Calculated properties

1. Nd3YTi4O14 in R-3m: DFT-r2SCAN (remark: 4f moments left out) net spin moment 0.00 μB per atom
2. tetragonal Al₆YSr in P4/nmm: DFT-r2SCAN net spin moment 0.00 μB per atom
3. tetragonal Ru₄Ta₅Y in P4/mmm: DFT-PBEsol net spin moment 0.00 μB per atom
4. tetragonal MnSr₂SbO₆ in I4/m: r2SCAN+U net spin moment 0.40 μB per atom
5. rhombohedral CdNaF₃ in R3c: DFT-r2SCAN net spin moment 0.00 μB per atom
6. Pt3Tl in Pm-3m: r2SCAN+rVV10 net spin moment 0.00 μB per atom
7. orthorhombic Cu₄ThY₂ in Imm2: DFT-r2SCAN net spin moment 0.07 μB per atom
8. orthorhombic CdCu₂I₄ in I222: optB86b-vdW net spin moment 0.00 μB per atom
9. orthorhombic indium antimonate in Cmmm: r2SCAN+rVV10 net spin moment 0.00 μB per atom
10. TlAcThN2 in I4mm: DFT-r2SCAN net spin moment 0.00 μB per atom
11. tetragonal Ga₂Ir₂La in P4/nmm: DFT (LDA) net spin moment 0.00 μB per atom
12. La2Pt2O7 in Fd-3m: DFT (LDA) net spin moment 0.00 μB per atom
13. rhombohedral ZnThPN in R-3m: DFT-r2SCAN net spin moment 0.00 μB per atom
14. PaON in P4/nmm: DFT-r2SCAN net spin moment 0.00 μB per atom
15. r-boron nitride in R3m: HSE06+D3 net spin moment 0.00 μB per atom
16. tetragonal Bi₂NiHo in P4/nmm: DFT-r2SCAN (remark: 4f moments left out) net spin moment 0.00 μB per atom
17. Ti5Sn3C3 in R3m: DFT-r2SCAN net spin moment 0.00 μB per atom
18. orthorhombic Li₅O₂F in Imm2: DFT-r2SCAN net spin moment 0.00 μB per atom
19. zircon-type cerium(IV) orthosilicate: DFT-r2SCAN net spin moment 0.00 μB per atom
20. tetragonal Ru₅V₂TiGe₂ in P4/nmm: DFT-r2SCAN net spin moment 0.00 μB per atom
21. monoclinic Zr₄N₅ in C2/m: DFT-r2SCAN net spin moment 0.00 μB per atom
22. monoclinic zinc borate phosphate in Cm: DFT-PBEsol net spin moment 0.00 μB per atom
23. rhombohedral Ru₃Zr₂Sb₂ in R3m: DFT-r2SCAN net spin moment 0.00 μB per atom
24. tetragonal Sn₃Hf₅H₈ in P4/mmm: DFT-r2SCAN net spin moment 0.00 μB per atom
25. tetragonal Ni₂ErAs₂ in I4/mmm: DFT (LDA) (remark: 4f moments left out) net spin moment 0.00 μB per atom
26. CsRbPb2F6 in Pmc21: DFT-r2SCAN net spin moment 0.00 μB per atom
27. hexagonal GaCuLa₃S₇ in P6₃: DFT-r2SCAN net spin moment 0.00 μB per atom
28. AuZr3N2 in P4/nmm: DFT-r2SCAN net spin moment 0.00 μB per atom
29. Cs2PdPt2S4 in Cmcm: r2SCAN+rVV10 net spin moment 0.00 μB per atom
30. La2Pt2Pb in P4/mbm: DFT-r2SCAN net spin moment 0.00 μB per atom
31. rhombohedral EuLaN₂ in R-3m: DFT-r2SCAN net spin moment 1.50 μB per atom
32. orthorhombic RhInMgO₄ in Imma: DFT-r2SCAN net spin moment 0.00 μB per atom